First-principles data

## Ba2AuAs [Fm-3m]
PBE0-1/3 results
G<sub>VRH</sub>: 23.32 GPa
Hill Young's modulus E<sub>H</sub>: 58.02 GPa
Poisson's ratio (Hill): 0.244
polycrystalline longitudinal sound velocity: 3.109 km/s
transverse acoustic velocity v<sub>T</sub> in polycrystalline form: 1.809 km/s
Debye characteristic temperature from elastic data: 188.5 K

## NbVO<sub>5</sub> [P2<sub>1</sub>/m, no. 11]
PET-OMAD-S+D3(BJ) (machine-learned potential) results
G<sub>VRH</sub>: 39.05 GPa
Hill Young's modulus E<sub>H</sub>: 95.84 GPa
max. Γ phonon freq. (computed cell): 976.0 cm-1
mixing energy relative to V<sub>2</sub>O<sub>5</sub> and Nb<sub>2</sub>O<sub>5</sub> in the P21/m structure: 32.35 meV/atom
Poisson's ratio (Hill): 0.227

## La<sub>3</sub>AlGa<sub>4</sub>SnO<sub>14</sub> [P3, no. 143]
MACE-MPA-0 (machine-learned potential) results
G<sub>VRH</sub>: 40.29 GPa
Hill Young's modulus E<sub>H</sub>: 108.8 GPa
max. Γ phonon freq. (computed cell): 773.7 cm-1
mixing energy relative to La<sub>3</sub>Ga<sub>5</sub>SnO<sub>14</sub> and La<sub>3</sub>Al<sub>5</sub>SnO<sub>14</sub> in the P321 structure: -0.455 meV/atom
Poisson's ratio (Hill): 0.351
polycrystalline longitudinal sound velocity: 5.564 km/s

## BaAlSiF [P4/nmm, no. 129]
SevenNet-l3i5 (machine-learned potential) results
G<sub>VRH</sub>: 18.57 GPa
Hill Young's modulus E<sub>H</sub>: 49.49 GPa
elastic stiffness coefficient c<sub>11</sub>: 79.78 GPa
elastic stiffness coefficient c<sub>12</sub>: 35.70 GPa
elastic stiffness coefficient c<sub>13</sub>: 38.70 GPa
elastic stiffness coefficient c<sub>33</sub>: 61.03 GPa

## Sc<sub>2</sub>MoO<sub>6</sub> [P4<sub>2</sub>/mnm, no. 136]
MACE-MPA-0 (machine-learned potential) results
G<sub>VRH</sub>: 76.20 GPa
Hill Young's modulus E<sub>H</sub>: 200.6 GPa
elastic stiffness coefficient c<sub>11</sub>: 224.6 GPa
elastic stiffness coefficient c<sub>12</sub>: 159.4 GPa
elastic stiffness coefficient c<sub>13</sub>: 129.1 GPa
elastic stiffness coefficient c<sub>33</sub>: 380.8 GPa

## SrLa2CuAg5 [Amm2]
PET-OMAD-S (machine-learned potential) results
remark: doubtful: it relaxed to a cell whose proportions differ from the given one's by over 8%
G<sub>VRH</sub>: 18.12 GPa
Hill Young's modulus E<sub>H</sub>: 48.67 GPa
max. Γ phonon freq. (computed cell): 149.5 cm-1
mixing energy relative to SrLa<sub>2</sub>Cu<sub>6</sub> and SrLa<sub>2</sub>Ag<sub>6</sub> in the P6/mmm structure: 6.630 meV/atom
Poisson's ratio (Hill): 0.343
polycrystalline longitudinal sound velocity: 3.138 km/s

## ZrRuIrAl [F-43m, no. 216]
PET-OMat-S+D3(BJ) (machine-learned potential) results
G<sub>VRH</sub>: 111.8 GPa
Hill Young's modulus E<sub>H</sub>: 286.3 GPa
elastic stiffness coefficient c<sub>11</sub>: 375.6 GPa
elastic stiffness coefficient c<sub>12</sub>: 137.8 GPa
elastic stiffness coefficient c<sub>44</sub>: 107.3 GPa
Poisson's ratio (Hill): 0.280

## Pd<sub>6</sub>Te<sub>5</sub>S [R32, no. 155]
PET-OMAD-S (machine-learned potential) results
G<sub>VRH</sub>: 13.38 GPa
Hill Young's modulus E<sub>H</sub>: 38.63 GPa
max. Γ phonon freq. (computed cell): 189.0 cm-1
mixing energy relative to PdTe and PdS in the P63/mmc structure: 27.91 meV/atom
Poisson's ratio (Hill): 0.444
polycrystalline longitudinal sound velocity: 3.864 km/s

## Si<sub>13</sub>C [Imm2, no. 44]
AM05 results
G<sub>VRH</sub>: 64.57 GPa
Hill Young's modulus E<sub>H</sub>: 158.0 GPa
Poisson's ratio (Hill): 0.224
Vickers hardness (empirical model): 9.750 GPa

## TiCrAlC [P-6m2, no. 187]
MACE-MPA-0 (machine-learned potential) results
G<sub>VRH</sub>: 104.6 GPa
Hill Young's modulus E<sub>H</sub>: 257.1 GPa
elastic stiffness coefficient c<sub>11</sub>: 288.3 GPa
elastic stiffness coefficient c<sub>12</sub>: 84.34 GPa
elastic stiffness coefficient c<sub>13</sub>: 97.80 GPa
elastic stiffness coefficient c<sub>33</sub>: 283.3 GPa

## Lu<sub>4</sub>SO<sub>7</sub> [Cm, no. 8]
r2SCAN results
G<sub>VRH</sub>: 51.33 GPa
Hill Young's modulus E<sub>H</sub>: 136.5 GPa
mixing energy relative to LuO<sub>2</sub> and LuS<sub>2</sub> in the C2/m structure: 210.2 meV/atom
Poisson's ratio (Hill): 0.330
polycrystalline longitudinal sound velocity: 4.802 km/s
transverse acoustic velocity v<sub>T</sub> in polycrystalline form: 2.422 km/s

## Ag<sub>3</sub>Ga<sub>2</sub>AlSeS<sub>5</sub> [P1, no. 1]
PET-OMat-S+D3(BJ) (machine-learned potential) results
G<sub>VRH</sub>: 17.17 GPa
Hill Young's modulus E<sub>H</sub>: 47.41 GPa
max. Γ phonon freq. (computed cell): 451.3 cm-1
mixing energy relative to Ag<sub>3</sub>Ga<sub>2</sub>AlSe<sub>6</sub> and Ag<sub>3</sub>Ga<sub>2</sub>AlS<sub>6</sub> in the I-4 structure: 4.516 meV/atom
Poisson's ratio (Hill): 0.381
polycrystalline longitudinal sound velocity: 4.367 km/s

## Ba<sub>2</sub>Sr<sub>3</sub>Ca [Amm2, no. 38]
HISS results
G<sub>VRH</sub>: 5.11 GPa
Hill Young's modulus E<sub>H</sub>: 13.17 GPa
max. Γ phonon freq. (computed cell): 99.49 cm-1
mixing energy relative to Ba<sub>5</sub>Ca and Sr<sub>5</sub>Ca in the P-62m structure: 8.377 meV/atom
Poisson's ratio (Hill): 0.288
polycrystalline longitudinal sound velocity: 2.529 km/s

## Pd<sub>4</sub>Au<sub>7</sub> [P-1, no. 2]
EAM (force field) results
G<sub>VRH</sub>: 34.24 GPa
Hill Young's modulus E<sub>H</sub>: 96.39 GPa
Poisson's ratio (Hill): 0.408
polycrystalline longitudinal sound velocity: 3.607 km/s
transverse acoustic velocity v<sub>T</sub> in polycrystalline form: 1.425 km/s
Debye characteristic temperature from elastic data: 190.2 K

## Li<sub>2</sub>Mn<sub>2</sub>TiSe<sub>6</sub> [P-31m, no. 162]
MACE-MPA-0 (machine-learned potential) results
G<sub>VRH</sub>: 20.48 GPa
Hill Young's modulus E<sub>H</sub>: 52.91 GPa
elastic stiffness coefficient c<sub>11</sub>: 78.08 GPa
elastic stiffness coefficient c<sub>12</sub>: 34.22 GPa
elastic stiffness coefficient c<sub>13</sub>: 24.71 GPa
elastic stiffness coefficient c<sub>33</sub>: 62.54 GPa

## MnFeCo<sub>20</sub>Ni<sub>2</sub> [Amm2, no. 38]
PET-OMat-S (machine-learned potential) results
G<sub>VRH</sub>: 92.11 GPa
Hill Young's modulus E<sub>H</sub>: 215.1 GPa
max. Γ phonon freq. (computed cell): 281.9 cm-1
mixing energy relative to FeCo<sub>10</sub>Ni and MnCo<sub>10</sub>Ni in the Pmm2 structure: 4.355 meV/atom
Poisson's ratio (Hill): 0.167
polycrystalline longitudinal sound velocity: 5.066 km/s

## Rb<sub>2</sub>VF<sub>2</sub>Cl<sub>4</sub> [C2/m, no. 12]
PBEsol results
G<sub>VRH</sub>: 6.20 GPa
Hill Young's modulus E<sub>H</sub>: 15.76 GPa
largest on-site spin moment: 0.762 μ_B
Poisson's ratio (Hill): 0.271
polycrystalline longitudinal sound velocity: 2.585 km/s
transverse acoustic velocity v<sub>T</sub> in polycrystalline form: 1.449 km/s

## MgHf<sub>3</sub>ZrN<sub>5</sub> [Cm, no. 8]
MACE-MPA-0 (machine-learned potential) results
G<sub>VRH</sub>: 135.1 GPa
Hill Young's modulus E<sub>H</sub>: 339.3 GPa
max. Γ phonon freq. (computed cell): 463.2 cm-1
mixing energy relative to MgHf<sub>4</sub>N<sub>5</sub> and MgZr<sub>4</sub>N<sub>5</sub> in the I4/m structure: -0.495 meV/atom
Poisson's ratio (Hill): 0.256
polycrystalline longitudinal sound velocity: 6.287 km/s

## Sc<sub>5</sub>SnTe<sub>5</sub> [C2/m, no. 12]
SevenNet-l3i5 (machine-learned potential) results
G<sub>VRH</sub>: 21.13 GPa
Hill Young's modulus E<sub>H</sub>: 54.72 GPa
Poisson's ratio (Hill): 0.295
polycrystalline longitudinal sound velocity: 3.709 km/s
transverse acoustic velocity v<sub>T</sub> in polycrystalline form: 1.999 km/s
Debye characteristic temperature from elastic data: 218.7 K

## ordered Hf<sub>1.5</sub>Zr<sub>0.5</sub>Ni<sub>2</sub>Au [Amm2, no. 38]
PET-OMat-S (machine-learned potential) results
G<sub>VRH</sub>: 60.77 GPa
Hill Young's modulus E<sub>H</sub>: 161.8 GPa
max. Γ phonon freq. (computed cell): 256.7 cm-1
mixing energy relative to Hf<sub>2</sub>Ni<sub>2</sub>Au and Zr<sub>2</sub>Ni<sub>2</sub>Au in the P4/mbm structure: 1.225 meV/atom
Poisson's ratio (Hill): 0.331
polycrystalline longitudinal sound velocity: 4.326 km/s

## KLiTe [P4/nmm, no. 129]
PBEsol results
G<sub>VRH</sub>: 12.57 GPa
Hill Young's modulus E<sub>H</sub>: 31.46 GPa
elastic stiffness coefficient c<sub>11</sub>: 42.33 GPa
elastic stiffness coefficient c<sub>12</sub>: 8.14 GPa
elastic stiffness coefficient c<sub>13</sub>: 14.36 GPa
elastic stiffness coefficient c<sub>33</sub>: 31.62 GPa

## ordered Zn<sub>0.75</sub>Cd<sub>0.25</sub>S<sub>0.25</sub>Se<sub>0.5</sub>Te<sub>0.25</sub> [Pm, no. 6]
Stillinger-Weber (force field) results
G<sub>VRH</sub>: 33.41 GPa
Hill Young's modulus E<sub>H</sub>: 86.81 GPa
max. Γ phonon freq. (computed cell): 408.1 cm-1
mixing energy relative to Cd<sub>4</sub>SSe<sub>2</sub>Te and Zn<sub>4</sub>SSe<sub>2</sub>Te in the Amm2 structure: 14.79 meV/atom
Poisson's ratio (Hill): 0.299
polycrystalline longitudinal sound velocity: 4.704 km/s

## VPd<sub>5</sub>Au<sub>2</sub> [I4/mmm, no. 139]
PET-OMat-S (machine-learned potential) results
G<sub>VRH</sub>: 52.81 GPa
Hill Young's modulus E<sub>H</sub>: 142.7 GPa
elastic stiffness coefficient c<sub>11</sub>: 207.5 GPa
elastic stiffness coefficient c<sub>12</sub>: 132.7 GPa
elastic stiffness coefficient c<sub>13</sub>: 139.4 GPa
elastic stiffness coefficient c<sub>33</sub>: 198.6 GPa

## BaSrSi [Pnma]
r2SCAN results
G<sub>VRH</sub>: 16.81 GPa
Hill Young's modulus E<sub>H</sub>: 42.33 GPa
Poisson's ratio (Hill): 0.259
polycrystalline longitudinal sound velocity: 3.654 km/s
transverse acoustic velocity v<sub>T</sub> in polycrystalline form: 2.083 km/s
Debye characteristic temperature from elastic data: 208.4 K